DFT results

compound & space group & theory & remark & mass per unit volume [g cm⁻³] & mean NN distance [Å] & a [Å] & cell length b [Å] & lattice parameter c [Å] & mean nearest-neighbour (NN) distance of cobalt for a coordination number of 12 [Å] \\
\hline
MnCo$_5$ & Amm2, #38 & GGA-PBEsol & doubtful & 9.521 & 2.407 & 3.912 & 2.446 & 12.74 & 2.432 \\